Calculated properties

GGA-PBEsol run on interfacial diffusion of H at the Mo(110)/TiN(111) coincidence interface with Ti-terminated TiN, matched at 14:13 surface cells, rotated by 0.8°, TiN strained by 0.2% and -2.7% (remark: the same calculation in r2SCAN missed its lab check; an idealized interface) finished: energy change on segregation from the lowest-energy site in bulk Mo (negative if energetically favourable) = -1.05 eV
r²SCAN run on C diffusion along the Σ13 (510)[001] symmetric tilt grain boundary in bcc Mo (remark: this method missed its lab check) finished: energy change on segregation from the lowest-energy site in bulk Mo (negative if energetically favourable) = -2.65 eV